With PBEsol, we obtain for the neutral Co_Fe defect in tetragonal Co1 Fe2 Mn2 [I4/mmm] (pure-element reservoirs, 25-atom supercell) (remark: doubtful: the cells may be in different spin or electronic states, so their differences needn't come from the stated change) a defect formation energy of 0.17 eV. With optB86b-vdW, we obtain for monoclinic Ge7 Nb2 Si1 Ti2 [C2] a near-Fermi-level density of states (DOS, window half-width ≈ 0.4 eV) of 0.365 states/eV per atom. With r2SCAN, we obtain for the B_C defect in cubic Al2 C1 V3 [P4₁32] (substituted fraction x = 1/4) a near-Fermi-level density of states (DOS, window half-width ≈ 0.4 eV) of 0.485 states/eV per atom. Calculations on a (112̄0)-oriented trigonal Co1 Ni1 P4 W2 surface [P3̄m1] (slab thickness = 8.2 Å) with r2SCAN yield a specific surface energy of 2.31 J m⁻². With r²SCAN+rVV10, we obtain for a (100)-oriented orthorhombic Ba1 N1 O1 Y1 surface [Pca2₁] (slab thickness = 10.7 Å) an E_vac − E_CBM of 1.38 eV. Calculations on a (001)-oriented orthorhombic Ag1 Se1 Y2 surface [Cmcm] (slab thickness = 4.1 Å) with HISS yield a near-Fermi-level density of states (DOS, window half-width ≈ 0.2 eV) of 0.587 states/eV per atom. Calculations on Br substituting for F (3-fold site) in BaZrF6 [Cmme] (1 in 24) with PBEsol yield a change in average atomic volume of 5.118 %. With HSE06, we obtain for a (110)-oriented tetragonal Ga2 Rh1 Sc3 surface [P4/mmm] (slab thickness = 9.3 Å) (remark: doubtful: it includes the strain energy of another functional's geometry) a specific surface energy of 1.39 J m⁻². With r2SCAN, we obtain for a (010)-oriented monoclinic H1 Na2 P1 Zn1 surface [P2₁/m] (slab thickness = 9.9 Å) a specific surface energy of 0.57 J m⁻². Calculations on Sn2SeSO10 [C2] with r2SCAN yield a mean bond length at the S site for 4-fold coordination of 1.476 Å and a mean bond length at the Se site for 4-fold coordination of 1.650 Å. With PBEsol, we obtain for Sb substituting for Si in TiSiC2 [P63mc] (1 in 8) an energy of substitution of 2.71 eV. With HSE06, we obtain for a (110)-oriented tetragonal C2 Hf1 Ta1 surface [P4/nmm] (slab thickness = 4.5 Å) a theoretical energy band gap of 0.00 eV. Calculations on the neutral V_Ag defect (site 2 of 4) in monoclinic Ag8 Al3 [C2/m] (periodic cell with 33 atoms) with HSE06 yield a near-Fermi-level density of states (DOS, window half-width ≈ 0.4 eV) of 0.239 states/eV per atom. With PBEsol, we obtain for Ca6SnSiO2 [P4/mmm] a reflectivity R(λ = 589 nm) of 41.12 %, a real part of the complex refractive index at 589 nm of 3.749, a 589 nm extinction coefficient of 1.707, a real part of the complex refractive index at 193 nm of 1.161 and a 193 nm extinction coefficient of 1.554. Calculations on monoclinic Au2 Pd6 Pt1 [C2/m] with HSE06 (remark: doubtful: it includes the strain energy of another functional's geometry) yield a ΔE_f of -0.06 eV per atom. With HSE06, we obtain for the (11-20) surface of KPbP [P63mc] (4.1 Å film) an average nearest-neighbor distance of 2.745 Å, a geometric slab thickness excluding atomic radii of 2.823 Å and a min. internuclear distance of 2.553 Å. With MACE-MPA-0 (machine-learned potential), we obtain for Zn substituting for Cd (4-fold site) in Cd2OS [Pnma] (1 in 16) an energy of substitution of -0.57 eV. Calculations on the W_Pt defect in rhombohedral Pt1 Se2 [R3̄m] (substituted fraction x = 1/8) with HSE06 (remark: doubtful: a missing or small moment may come from starting with too little spin, or none) yield a theoretical ε(lowest unoccupied) − ε(highest occupied) of 0.000 eV. Calculations on a neutral Ga-on-As antisite (next to 4 Ga) in In3Ga4P5As2 [Cm] (42-atom cell) with r2SCAN (remark: doubtful: the moment doesn't fit the electron count, so bands are partly filled on this k-mesh) yield a total spin magnetic moment of the cell of 1.098 μB and a maximum local spin moment of 0.115 μB. With r²SCAN+rVV10, we obtain for monoclinic Bi1 Cu1 Se3 Sn1 [P2₁/m] a theoretical largest eigenvalue gap in the neighborhood of the Fermi level of 0.813 eV and a theoretical ε(lowest unoccupied) − ε(highest occupied) of 0.813 eV. Calculations on monoclinic Au1 Cl4 K5 [C2/m] with PET-OMat-S+D3(BJ) (machine-learned potential) (remark: without LO-TO splitting) yield a highest optical phonon frequency at Γ of 162 cm⁻¹. With r2SCAN, we obtain for the (001) surface of CdTe [Pnma] (11.5 Å film) an ionization potential of 5.61 eV. Experiment gives CdTe (F-43m) an ionisation energy of 5.7 eV. Calculations on a neutral Cd vacancy (4-fold site) in Cd2Sn3ZnO6 [Cm] (24-atom cell, from the pure elements) with r²SCAN+rVV10 yield a defect formation energy of 2.29 eV. Calculations on the neutral V_S defect (site 2 of 2) in trigonal Ga1 In7 S2 Se6 [P3m1] (periodic cell with 48 atoms) with r²SCAN+D3(BJ) yield a mean outward relaxation of the nearest neighbours around the defect of -0.340 Å and a maximum host-atom displacement of 0.341 Å. With HSE03+SOC, we obtain for a (110)-oriented tetragonal Ca1 La2 Mg1 surface [P4/mmm] (slab thickness = 5.7 Å) a theoretical energy band gap of 0.00 eV. Calculations on the C_O defect in cubic Cu7 O12 Sr1 [Im3̄] (substituted fraction x = 1/24) with PBEsol yield a near-Fermi-level density of states (DOS, window half-width ≈ 0.4 eV) of 0.592 states/eV per atom. Calculations on Cs3K2AgSb2 [R-3m] with SevenNet-l3i5 (machine-learned potential) yield a Hill-averaged shear modulus G_H of 5.42 GPa, a modulus of elasticity (Hill average) of 13.67 GPa, a second-order elastic constant C11 of 21.90 GPa, a second-order elastic constant C12 of 7.42 GPa, a second-order elastic constant C13 of 3.53 GPa and a second-order elastic constant C33 of 15.61 GPa. With HSE06, we obtain for the (100) surface of InGa3Al2P6 [C2] (17.6 Å film) an average nearest-neighbor distance of 2.368 Å, a geometric slab thickness excluding atomic radii of 16.32 Å and a min. internuclear distance of 2.324 Å. Calculations on hexagonal Ir1 Rh2 Zn3 Zr3 [P6̄2m] with PBEsol yield a lowest zone-centre optic mode frequency (negative when imaginary) of 84.79 cm⁻¹. Calculations on Mo5Ag [C2/m] with r2SCAN yield a lattice parameter along the a axis of 9.466 Å, a cell length b of 4.484 Å and a c of 5.509 Å. Calculations on a (101̄0)-oriented trigonal Ir1 Pt2 surface [P3̄m1] (slab thickness = 12.0 Å) with r2SCAN yield an average nearest-neighbor distance of 2.674 Å, a geometric slab thickness excluding atomic radii of 10.99 Å and a min. internuclear distance of 2.618 Å. With PBEsol+DMFT, we obtain for the Ir_Co defect in C15 TaCo₂ (substituted fraction x = 1/16) a long-time d-shell moment in the paramagnet (maximum over sites) of 0.300 μB and a largest instantaneous d-shell moment m_inst of 1.508 μB.